zinc-blende SiGe, hydrogen interstitial (H_i), an ordered alloy, charge 0, spin 1/2, about C3v symmetry, nucleus: Ge with 4 Si at 2.38 to 2.41 Å and 1 H at 2.69 Å, 3.86 Å from the atom with the most spin, mean of 3 alike; HSE06 (remark: this charge is never the stable one; probably depends on the cell's size; sensitive to the k-mesh; the isotropic part lacks core polarization); principal HFCC A(⁷³Ge), smallest in magnitude: -4.49 MHz; germanium-73 hyperfine tensor eigenvalue with the middle absolute value: -4.65 MHz; germanium-73 hyperfine interaction along the principal axis of strongest coupling: -9.40 MHz